First-principles data

Q: What does SCAN give for Cd_Ga in Ag-Ga-Al compound AgGaAl5 (P4/mmm) (1 in 4)?
A: The density of states within about 0.4 eV of the Fermi level is 0.382 states/eV per atom.

Q: What does r2SCAN give for the (10-10) facet of Mg-Ir-Rh-In compound Mg3Ir2RhIn3 (P-62m) (13.2 Å film)?
A: The density of states within about 0.2 eV of the Fermi level is 0.411 states/eV per atom.

Task: estimate the PBEsol result for Ba2SO (P-4m2).
Answer: density 4.125 g/cm³, mean distance to the nearest neighbour 2.685 Å, mean distance from O to its 4 nearest neighbours 2.594 Å and mean distance from S to its 4 nearest neighbours 2.958 Å

Task: estimate the SOGGA11 result for Ag_Cu in Cu-Al compound CuAl6 (I4/mmm) (1 in 5).
Answer: density of states within about 0.4 eV of the Fermi level 0.356 states/eV per atom